Computed values

With DFT (PBEsol), we obtain for a substitutional molybdenum impurity at the antimony site in CdSb$_{2}$O$_{6}$ [P-31m] (1 out of 6) a total spin moment per cell of 0.925 μB and a largest single-site spin moment (m$_{max}$) of 0.589 μB. With optPBE-vdW, we obtain for a neutral silver-site vacancy (site 1 of 2) in ScAg$_{2}$GaS$_{4}$ [I-4] (32-atom cell, chemical potentials of the pure elements) (remark: doubtful: it includes the strain energy of another functional's geometry) an E$_{f}$ of 0.95 eV. With r²SCAN+rVV10+SOC, we obtain for Sb6Se4Te5 [C2/m] (remark: doubtful: it includes the strain energy of another functional's geometry) a formation energy of -0.17 eV atom⁻¹. With vdW-DF-cx, we obtain for BaZrO3 [Imma] a formation energy of -3.61 eV atom⁻¹. Experimentally, BaZrO3 (Pm-3m) has a formation enthalpy of -1779.5 kJ/mol (298 K). With DFT (PBEsol), we obtain for Ca$_{3}$Ag$_{3}$AsSb$_{2}$ [P-62m] a formation energy of -0.73 eV atom⁻¹. With DFT (r2SCAN), we obtain for neutral germanium on the tellurium site (site 1 of 2) in Y$_{8}$GaGe$_{3}$Te$_{4}$ [R-3m] (32-atom cell, chemical potentials of the pure elements) an E$_{f}$ of 2.26 eV. Calculations on a substitutional phosphorus impurity at the boron site in La$_{2}$Pd$_{6}$B [R-3m] (1 out of 4) with OFR2 yield a density of states within about 0.4 eV of the Fermi energy of 0.326 states/eV per atom. Calculations on Ba$_{3}$Rh$_{3}$CuIr$_{2}$Sn$_{6}$ [F222] with DFT (LDA) (remark: doubtful: it includes the strain energy of another functional's geometry) yield an alloy formation enthalpy from the I-4m2 parent compounds BaRhIrSn$_{2}$ and BaRhCuSn$_{2}$ of -2.390 meV atom⁻¹. With rVV10, we obtain for Hf$_{3}$TiSe$_{6}$Te$_{2}$ [P2/m] a density of states within about 0.4 eV of the Fermi energy of 0.328 states/eV per atom. Calculations on neutral potassium on the cesium site in CsK$_{2}$Cu$_{3}$Sb$_{2}$ [R-3m] (32-site supercell) with optB88-vdW yield a calculated maximum bandgap in the neighbourhood of the Fermi energy of 0.797 eV and a calculated highest occupied to lowest unoccupied eigenvalue gap of 0.797 eV. Calculations on a neutral tellurium-site vacancy (site 4 of 7) in ordered CdSe$_{0.125}$Te$_{0.875}$ [R3m] (48-atom cell, chemical potentials of the pure elements) with hybrid DFT (HSE06) yield an E$_{f}$ of 2.96 eV. With mBEEF, we obtain for the (001) surface of Y2Al3Si2 [C2/m] (6.4 Å film) (remark: doubtful: it includes the strain energy of another functional's geometry) a surface energy σ of 1.11 J m-2. With r²SCAN+D3(BJ), we obtain for a substitutional antimony impurity at the selenium site (site 4 of 4) in Zr$_{3}$S$_{2}$Se$_{4}$ [P3m1] (1 out of 16) an a-axis length of 3.743 Å, a c of 18.39 Å, a ⟨d⟩ from the doped site to its 3 NNs of 2.974 Å and an atomic volume change ΔΩ/Ω$_{0}$ of 0.700 %. Calculations on AlIn$_{2}$Ga$_{3}$As$_{2}$Sb$_{4}$ [C222] with DFT (r2SCAN) yield an average distance from Al to its 6 nearest neighbors of 2.923 Å. With DFT (LDA), we obtain for BaPt2Cu2Au [Cccm] a volume per atom of 17.9 Å³ per atom. Calculations on InSn$_{2}$(001) [I4/mmm] (t$_{film}$ = 7.4 Å) with LDA+SOC (remark: doubtful) yield a density of states within about 0.2 eV of the Fermi energy of 0.689 states/eV per atom. Calculations on LaNiGe(100) [P4/nmm] (t$_{film}$ = 6.3 Å) with MACE-MPA-0 (machine-learned potential) yield a surface energy σ of 0.89 J m-2. With DFT (PBEsol), we obtain for the (10-10) surface of PdNi5 [P-62m] (15.1 Å film) an average nearest-neighbor distance ⟨d$_{NN}$⟩ of 2.431 Å, a slab thickness d between the centres of the outermost atoms of 13.62 Å and a shortest nearest-neighbor distance of 2.336 Å. Calculations on a neutral magnesium-site vacancy (next to 1 S and 3 Te) in Mg$_{2}$Cd$_{3}$S$_{4}$Te [R3m] (40-site supercell) with r²SCAN+D3(BJ)-ATM yield a calculated highest occupied to lowest unoccupied eigenvalue gap of 0.000 eV. Calculations on BaIrCu(100) [C2/m] (t$_{film}$ = 5.3 Å) with hybrid DFT (HSE06) yield a vacuum work function of 2.08 eV. Calculations on a neutral Mn vacancy in MnBr2 [P63mc] (24-atom cell, Br-rich) with r²SCAN+rVV10 yield an E$_{f}$ of -0.44 eV. With HSE06+D3(BJ), we obtain for a sheet of TaWMoSe$_{6}$ [Cm] (2 layers thick) a vacuum work function of 5.55 eV. Calculations on the (11-20) surface of RbK5P2 [P3m1] (5.7 Å film) with HISS yield a calculated E$_{g}$ of 0.53 eV. With SCAN+rVV10, we obtain for Ag [Fm-3m] (remark: doubtful) a density of states within about 0.4 eV of the Fermi energy of 0.285 states/eV per atom. With DFT (r2SCAN), we obtain for a substitutional gallium impurity at the silicon site in Zr$_{3}$C$_{2}$Si [P6$_{3}$/mmc] (1 out of 8) a density of states within about 0.4 eV of the Fermi energy of 0.267 states/eV per atom. With hybrid DFT (HSE06), we obtain for BaNi$_{3}$ [R-3m] a density of states within about 0.2 eV of the Fermi energy of 0.545 states/eV per atom and a Fermi velocity averaged over the Fermi surface of 4.744 10⁵ m/s. With hybrid DFT (HSE06), we obtain for neutral carbon on the nitrogen site (site 3 of 4) in Hf$_{2}$Zr$_{5}$C$_{3}$N$_{4}$ [Cm] (42-atom cell, chemical potentials of the pure elements) (remark: doubtful: it includes the strain energy of another functional's geometry) an E$_{f}$ of 1.23 eV. With DFT (r2SCAN), we obtain for a neutral arsenic-site vacancy (site 2 of 5) in GaAl$_{5}$As$_{5}$Sb [P3m1] (48-atom cell, chemical potentials of the pure elements) (remark: doubtful) an E$_{f}$ of 3.34 eV. With DFT (PBEsol), we obtain for AgSbS [Pnma] a volume per atom of 26.1 Å³ per atom. Calculations on a neutral oxygen-site vacancy in Y$_{4}$Ga$_{2}$O [I4/mmm] (35-atom cell, chemical potentials of the pure elements) with MACE-MPA-0 (machine-learned potential) yield an E$_{f}$ of 6.36 eV. With AM05, we obtain for PdAuCuSn$_{2}$(11-20) [P3m1] (t$_{film}$ = 6.6 Å) a calculated E$_{g}$ of 0.00 eV. With DFT (PBEsol), we obtain for ScRhSi$_{3}$(100) [Cmmm] (t$_{film}$ = 5.9 Å) a surface energy σ of 1.68 J m-2.